{"compound": "RhPtSi", "space_group": "F-43m", "method": "MACE-MPA-0 (machine-learned potential)", "lowest optical-branch frequency at the BZ center (negative for an imaginary mode) [cm⁻¹]": 202.1}
{"compound": "CuPt-type GaAs0.5Sb0.5", "system": "ε_biax = -1.5% in the (0001) plane", "method": "LDA", "D(E) averaged from about 0.2 eV below to about 0.2 eV above EF [states/eV per atom]": 0.022, "E_strain [meV/atom]": 5.048, "average in-plane stress (tensile positive) [GPa]": -2.225}
{"compound": "ZrCdCu", "space_group": "P-6m2", "method": "MACE-MPA-0 (machine-learned potential)", "elastic stiffness c44 [GPa]": 32.51, "polycrystalline Poisson's ratio ν (Hill average)": 0.317, "polycrystalline longitudinal elastic wave velocity vl [km/s]": 4.306, "polycrystalline shear wave velocity [km/s]": 2.228, "θD from the mean sound velocity [K]": 281.5}
{"compound": "half-Heusler titanium cobalt antimonide", "space_group": "F-43m", "system": "ε_biax = +1.6% in the (001) plane", "method": "PET-OMAD-S (machine-learned potential)", "E_strain [meV/atom]": 7.455, "average in-plane stress (tensile positive) [GPa]": 4.441}
{"compound": "Ga2InP3", "space_group": "P3m1", "system": "ε_biax = -1.6% in the (0001) plane", "method": "PBEsol", "E_strain [meV/atom]": 6.453, "average in-plane stress (tensile positive) [GPa]": -2.823}
{"compound": "LaCa2S3", "space_group": "P-3m1", "method": "PBEsol", "incompressibility [GPa]": 69}
{"compound": "TiAgNaRb2S4", "space_group": "C222", "system": "in the Rb2NaAgTiSe4 lattice", "method": "DD-r2SCANH", "computed direct band gap [eV]": 4.106}
{"compound": "GeSiC", "space_group": "Imm2", "system": "uniaxially strained by -3% along [100]", "method": "PBEsol", "volume [Å^3/atom]": 14.0}
{"compound": "SbRh3", "space_group": "Pm-3m", "system": "+2.4% biaxial strain in the (001) plane, other dimensions held", "method": "HISS", "D(E) averaged from about 0.2 eV below to about 0.2 eV above EF [states/eV per atom]": 0.211, "average Fermi velocity [10⁵ m/s]": 5.058, "E_strain [meV/atom]": 28.02, "average in-plane stress (tensile positive) [GPa]": 11.98}
{"compound": "Pd3Rh2", "space_group": "I4/mmm", "method": "PBEsol", "incompressibility [GPa]": 237}
{"compound": "Zn2AgRu", "space_group": "P4/mmm", "method": "PBEsol", "D(E) averaged from about 0.2 eV below to about 0.2 eV above EF [states/eV per atom]": 0.409, "average Fermi velocity [10⁵ m/s]": 4.487, "modulus of rigidity (Hill average) [GPa]": 69.38, "VRH-averaged elastic modulus E [GPa]": 182.8, "elastic stiffness c11 [GPa]": 266.5, "elastic stiffness c12 [GPa]": 93.87}
{"compound": "ScWN3", "space_group": "Pm", "method": "PBEsol", "incompressibility [GPa]": 155}
{"compound": "InAl2Y6Cd3", "space_group": "Immm", "method": "HSE06", "volume [Å^3/atom]": 25.3}
{"compound": "NiCoZr2", "space_group": "P21/m", "system": "pressure: 4 GPa", "method": "PBEsol", "D(E) averaged from about 0.2 eV below to about 0.2 eV above EF [states/eV per atom]": 0.808}
{"compound": "lutetium dititanate (Lu2Ti2O7)", "space_group": "C2/m", "system": "uniaxially strained by -3% along [001]", "method": "r2SCAN", "remark": "without LO-TO splitting", "highest phonon wavenumber at q = 0 (without LO–TO splitting) [cm⁻¹]": 869}
{"compound": "ordered NbSe1.5Te0.5", "space_group": "P-6m2", "method": "rVV10", "D(E) averaged from about 0.4 eV below to about 0.4 eV above EF [states/eV per atom]": 0.825}
{"compound": "MoO2I2", "space_group": "Cc", "system": "in the MoO2Br2 lattice", "method": "SCAN+rVV10", "computed direct band gap [eV]": 0.538}
{"compound": "Sn3Ca4As5", "space_group": "Cm", "method": "r2SCAN", "crystal density [g cm⁻³]": 4.920, "average nearest-neighbour interatomic distance [Å]": 2.811, "unit-cell parameter a [Å]": 9.031, "unit-cell parameter b [Å]": 8.117, "lattice parameter c [Å]": 8.665, "∠(a, c) of the conventional cell [°]": 108.8}
{"compound": "ZnPt", "space_group": "P4/nmm", "method": "HSE06", "remark": "doubtful: it includes the strain energy of another functional's geometry", "formation energy from the elements [eV per atom]": -0.45}
{"compound": "Cu4Co4Pt2MnNi", "space_group": "I4/mmm", "method": "MACE-MPA-0 (machine-learned potential)", "modulus of rigidity (Hill average) [GPa]": 80.82, "VRH-averaged elastic modulus E [GPa]": 208.5, "largest normal-mode wavenumber at the simulation cell's Brillouin-zone center [cm⁻¹]": 241.4, "ΔH_mix relative to Cu2Co2PtNi (P4/mmm) and Cu2Co2PtMn (P4/mmm) [meV/atom]": -39.71, "polycrystalline Poisson's ratio ν (Hill average)": 0.290, "polycrystalline longitudinal elastic wave velocity vl [km/s]": 5.000}
{"compound": "Ir5Pt", "space_group": "Cmmm", "system": "-1% biaxial strain in the (001) plane", "method": "r2SCAN", "D(E) averaged from about 0.2 eV below to about 0.2 eV above EF [states/eV per atom]": 0.952, "E_strain [meV/atom]": 5.725, "average in-plane stress (tensile positive) [GPa]": -6.508}
{"compound": "hexagonal GST147", "system": "uniaxially strained by +2.4% along [1-100]", "method": "HISS", "computed VBM–CBM gap [eV]": 0.46, "expt.": "GeSb4Te7 (amorphous): optical gap 0.5 eV (film, optical transmission)"}
{"compound": "Ga2InMn2", "space_group": "Cmmm", "method": "r2SCAN", "remark": "not the ground state; doubtful", "lowest optical-branch frequency at the BZ center (negative for an imaginary mode) [cm⁻¹]": 64.77}
{"compound": "GaSbNAs", "space_group": "Pmn21", "method": "PBEsol", "remark": "without LO-TO splitting", "highest phonon wavenumber at q = 0 (without LO–TO splitting) [cm⁻¹]": 515}
{"compound": "NiNb3", "space_group": "Pm-3n", "system": "in the Nb3Pt lattice", "method": "r2SCAN", "average nearest-neighbour interatomic distance [Å]": 2.661, "mean distance between the nickel site and the 12 closest atoms [Å]": 2.889}
{"compound": "BaCaAuP", "space_group": "F-43m", "method": "SCAN", "formation energy from the elements [eV per atom]": -1.01}
{"compound": "AgNbHf", "space_group": "P4/nmm", "method": "optB88-vdW", "D(E) averaged from about 0.2 eV below to about 0.2 eV above EF [states/eV per atom]": 0.826}
{"compound": "NiTa", "space_group": "P4/nmm", "method": "HSE06", "elastic stiffness c13 [GPa]": 172.9, "elastic stiffness c33 [GPa]": 352.1, "elastic stiffness c44 [GPa]": 114.3, "polycrystalline Poisson's ratio ν (Hill average)": 0.313, "polycrystalline longitudinal elastic wave velocity vl [km/s]": 5.072, "polycrystalline shear wave velocity [km/s]": 2.645}
{"compound": "Na2CaSiSTe3", "space_group": "Cm", "method": "PBEsol", "incompressibility [GPa]": 25}
{"compound": "WSi5C6", "space_group": "P3m1", "method": "MS-B86bl", "D(E) averaged from about 0.4 eV below to about 0.4 eV above EF [states/eV per atom]": 0.178}
{"compound": "Ti2Nb2CN2", "space_group": "Imm2", "method": "r2SCAN+SOC", "volume [Å^3/atom]": 11.6}
{"compound": "In5N4P", "space_group": "R3m", "method": "r2SCAN+SOC", "D(E) averaged from about 0.2 eV below to about 0.2 eV above EF [states/eV per atom]": 0.064}